With ωB97M-V//r²SCAN+rVV10, we obtain for the reaction HfH3* + F* → Hf vacancy + HfH3F(g) at a top Hf atom (originally bonded to 6 F) on HfF4(-111) (1.78 nm² cell) (remark: not checked against measurements) an energy change on desorption of the etch product of 3.36 eV.

Calculations on the reaction Mg(tfac)2* → Mg vacancy + Mg(tfac)2(g) (tfac = trifluoroacetylacetonate) at a top Mg atom (originally bonded to 5 F) on (110)-oriented MgF₂ surface (1.58 nm² cell) with rev-vdW-DF2//r²SCAN+rVV10 (remark: not checked against measurements; a state may be metastable) yield an energy change on desorption of the etch product of 3.64 eV.

Calculations on the reaction Al(acnac)* + 2 F* → Al vacancy + AlF2(acnac)(g) (acnac = 4-iminopent-2-en-2-olate) at a top Al atom (originally bonded to 6 F) on α-AlF₃(011̄2) at its sixfold-coordinated site (1.92 nm² cell) with r²SCAN+rVV10 (remark: not checked against measurements) yield an energy change on desorption of the etch product of 5.71 eV.

With r²SCAN+rVV10, we obtain for the reaction Ba(NH3)2* + 2 F* → Ba vacancy + BaF2(NH3)2(g) at a top Ba atom (originally bonded to 7 F) on (111)-oriented BaF₂ surface (1.48 nm² cell) (remark: not checked against measurements) an energy change on desorption of the etch product of 5.51 eV.

With rev-vdW-DF2//r²SCAN+rVV10, we obtain for the reaction Cr(NMe2)2* + F* → Cr vacancy + CrF(NMe2)2(g) at a top Cr atom (originally bonded to 5 F) on 5-coordinated surface site of CrF₃ (011̄2) (1.27 nm² cell) (remark: not checked against measurements; a state may be metastable; another spin state is close in energy; includes a rearrangement of the surface; its electronic state is in doubt) an energy change on desorption of the etch product of 4.65 eV.

Calculations on the reaction Sn(Me2amd)2* + 2 F* → Sn vacancy + SnF2(Me2amd)2(g) (Me2amd = N,N'-dimethylacetamidinate) at a top Sn atom (originally bonded to 6 F) on (001)-oriented SnF₄ surface (1.65 nm² cell) with rev-vdW-DF2//r²SCAN+rVV10 (remark: not checked against measurements) yield an energy change on desorption of the etch product of 3.81 eV.

With rev-vdW-DF2//r²SCAN+rVV10, we obtain for the reaction NiBr* + F* → Ni vacancy + NiFBr(g) at a top Ni atom (originally bonded to 5 F) on (110)-oriented NiF₂ surface (1.20 nm² cell) (remark: not checked against measurements; a state may be metastable; its electronic state is in doubt) an energy change on desorption of the etch product of 3.56 eV.

Calculations on the reaction Zr(CF3COO)2* + 2 F* → ZrF2(CF3COO)2(g) at the added Zr atom (originally bonded to 6 F) on β-ZrF4(100) with one added ZrF4 unit (1.54 nm² cell) with RPBE//r²SCAN+rVV10 (remark: not checked against measurements) yield an energy change on desorption of the etch product of -0.23 eV.

Calculations on the reaction Sn(dmae)* + 3 F* → Sn vacancy + SnF3(dmae)(g) (dmae = 2-dimethylaminoethoxide) at a top Sn atom (originally bonded to 5 O and 1 F) on surface-fluorinated rutile-type SnO₂(110) with an areal F density of 9.3 nm⁻² (1.29 nm² cell) with r²SCAN+rVV10 (remark: not checked against measurements; a ligand is more a radical than an anion; a state may be metastable; its electronic state is in doubt; sensitive to the slab's thickness) yield an energy change on desorption of the etch product of 5.77 eV.

Calculations on the reaction Fe(CH3)* + 2 F* → Fe vacancy + FeF2(CH3)(g) at a top Fe atom (originally bonded to 5 F) on FeF3(01-12) at its fivefold site (1.33 nm² cell) with r²SCAN+rVV10 (remark: not checked against measurements; its electronic state is in doubt) yield an energy change on desorption of the etch product of 4.52 eV.

Calculations on the reaction CuCl2(NH3)* + 2 H* (on O) → Cu vacancy holding 2 H + CuCl2(NH3)(g) at a top Cu atom (originally bonded to 3 O) on clean CuO(111) surface (1.39 nm² cell) with HSE06-D3(BJ)//r²SCAN+rVV10 (remark: not checked against measurements; a state may be metastable; another spin state is close in energy; r2SCAN+rVV10 distorts this crystal's cell) yield an energy change on desorption of the etch product of 2.09 eV.

With HSE06-D3(BJ)//r²SCAN+rVV10, we obtain for the reaction Zr(PMe3)* + 4 F* → Zr vacancy + ZrF4(PMe3)(g) at a top Zr atom (originally bonded to 6 F; already out on the surface, 6.4 Å from its lattice site) on fluorinated monoclinic ZrO2(-111), with 18.0 F per nm² (in a rebuilt form of the surface, 1.33 nm² cell) (remark: not checked against measurements; a state may be metastable; the surface has many rebuilt forms, and lower ones may exist; the surface is metastable, as it has a lower form) an energy change on desorption of the etch product of 3.28 eV.

Calculations on the reaction SrBr* + F* → Sr vacancy + SrFBr(g) at a top Sr atom (originally bonded to 7 F) on SrF2(111) (1.29 nm² cell) with RPBE//r²SCAN+rVV10 (remark: not checked against measurements) yield an energy change on desorption of the etch product of 4.74 eV.

Calculations on the reaction Ni(tfac)2* → Ni(tfac)2(g) (tfac = trifluoroacetylacetonate) at the added Ni atom (originally bonded to 3 Ni) on adatom on Ni(111) (1.30 nm² cell) with r²SCAN+rVV10 (remark: not checked against measurements; another spin state is close in energy; crowded by its periodic images) yield an energy change on desorption of the etch product of 3.60 eV.

With rev-vdW-DF2//r²SCAN+rVV10, we obtain for the reaction Hf(SCH3)3* + Cl* → Hf vacancy + HfCl(SCH3)3(g) at a top Hf atom (originally bonded to 4 O and 3 Cl) on chlorinated (1̄11) facet of m-HfO₂ carrying 9.2 Cl per square nanometre (1.31 nm² cell) (remark: not checked against measurements; includes the strain of a crowded layer; may include a rearrangement of the surface) an energy change on desorption of the etch product of 2.33 eV.